Simulation summary

formula & symmetry & system & theory & remark & result \\
\hline
tetragonal U$_{2}$Co$_{2}$In & P4/mbm & (100) surface plane, 3.7 Å thick film & DFT (LDA) & - & density of states within about 0.2 eV of the Fermi level 2.233 states/eV per atom \\
tetragonal YFeCrSi$_{2}$ & I$\bar{4}$m2 & (100) surface plane, 7.7 Å thick film & TASK & - & density of states within about 0.2 eV of the Fermi level 0.581 states/eV per atom; spin polarisation near the Fermi level 5.43 %; largest spin moment on one atom 3.717 μB \\
monoclinic Ti$_{2}$V$_{2}$C$_{3}$ & C2/m & (010) surface plane, 7.5 Å thick film & HISS & - & density of states within about 0.2 eV of the Fermi level 0.276 states/eV per atom \\
Co2Pt7 & Fmmm & - & r2SCAN-L & - & density of states within about 0.2 eV of the Fermi level 0.960 states/eV per atom; spin polarisation near the Fermi level -35.50 %; largest spin moment on one atom 2.106 μB \\
orthorhombic LaYIrGa & Amm2 & - & DFT-r2SCAN & - & density of states within about 0.2 eV of the Fermi level 0.744 states/eV per atom; mean Fermi velocity 3.475 10⁵ m/s \\
cubic WIr$_{3}$ & Pm$\bar{3}$m & (111) surface plane, 4.5 Å thick film & DFT-PBEsol & - & density of states within about 0.2 eV of the Fermi level 1.136 states/eV per atom \\
TiAgAl2 & I-4m2 & (100) surface, 3.9 Å film & r2SCAN+SOC & - & density of states within about 0.2 eV of the Fermi level 1.268 states/eV per atom \\
In2AlSb3 & Cm & (010) surface, 8.6 Å film & HSE12s+SOC & - & density of states within about 0.2 eV of the Fermi level 0.363 states/eV per atom \\
HfNb2P & Cmcm & - & DFT-HSE06 & - & density of states within about 0.2 eV of the Fermi level 0.325 states/eV per atom \\
monoclinic Pd$_{4}$CuSn & C2/m & (010) surface plane, 4.3 Å thick film & DFT-r2SCAN & doubtful & density of states within about 0.2 eV of the Fermi level 0.556 states/eV per atom \\
Mn2Fe3Al3 & Immm & - & DFT-PBEsol & - & density of states within about 0.2 eV of the Fermi level 0.669 states/eV per atom; shear modulus (Hill average) 138.4 GPa; Young's modulus (Hill average) 343.1 GPa; Poisson's ratio (Hill average) 0.239; longitudinal speed of sound in a polycrystal 7.764 km/s; transverse speed of sound in a polycrystal 4.545 km/s \\
hexagonal SrLa$_{2}$Cu$_{6}$ & P6/mmm & (10$\bar{1}$0) surface plane, 6.4 Å thick film & DFT-PBEsol & - & density of states within about 0.2 eV of the Fermi level 0.886 states/eV per atom \\
Pt3Ge2Si2 & C2/m & (001) surface, 10.0 Å film & DFT-HSE06 & - & density of states within about 0.2 eV of the Fermi level 0.297 states/eV per atom \\
tetragonal V$_{2}$MoAu & P4/nmm & (100) surface plane, 9.2 Å thick film & HSE03 & - & density of states within about 0.2 eV of the Fermi level 0.648 states/eV per atom \\
PtSeTe & C2/m & (010) surface, 9.9 Å film & DFT-HSE06 & - & density of states within about 0.2 eV of the Fermi level 0.321 states/eV per atom \\
LaCoGe$_{2}$ & - & thin film exposing the (001) face, about 8 Å thick, with copper in place of the outermost cobalt & DFT (LDA) & - & density of states within about 0.2 eV of the Fermi level 0.587 states/eV per atom \\
orthorhombic MoRu$_{6}$Al$_{5}$ & Immm & (001) surface plane, 12.7 Å thick film & DFT-PBEsol & - & density of states within about 0.2 eV of the Fermi level 0.674 states/eV per atom \\
BaPtAl2 & Cmcm & (001) surface, 3.7 Å film & DFT-r2SCAN & - & density of states within about 0.2 eV of the Fermi level 0.659 states/eV per atom \\
Ti5Mn4Cu & P4/mmm & (110) surface, 8.4 Å film & DFT-PBEsol & - & density of states within about 0.2 eV of the Fermi level 1.119 states/eV per atom; spin polarisation near the Fermi level -20.56 %; largest spin moment on one atom 2.062 μB \\
orthorhombic FeCo$_{6}$Ni$_{5}$ & Immm & (001) surface plane, 15.5 Å thick film & DFT-r2SCAN & - & density of states within about 0.2 eV of the Fermi level 0.859 states/eV per atom; spin polarisation near the Fermi level -68.00 %; largest spin moment on one atom 2.990 μB \\
monoclinic Ti$_{2}$TaW$_{2}$Mo$_{4}$ & C2/m & - & r2SCAN+SOC & - & density of states within about 0.2 eV of the Fermi level 0.736 states/eV per atom \\
tetragonal CaYS$_{2}$ & P4/mmm & (110) surface plane, 5.5 Å thick film & DFT-HSE06 & - & density of states within about 0.2 eV of the Fermi level 0.228 states/eV per atom \\
tetragonal Zr$_{2}$TiGa$_{2}$ & P4/mbm & (100) surface plane, 3.5 Å thick film & r2SCAN+D3(BJ)-ATM & - & density of states within about 0.2 eV of the Fermi level 0.789 states/eV per atom; spin polarisation near the Fermi level -2.26 %; largest spin moment on one atom 1.643 μB \\
cubic Nb$_{2}$CrMn & Fm$\bar{3}$m & (110) surface plane, 10.8 Å thick film & DFT (LDA) & - & density of states within about 0.2 eV of the Fermi level 1.022 states/eV per atom; spin polarisation near the Fermi level 1.28 %; largest spin moment on one atom 1.690 μB \\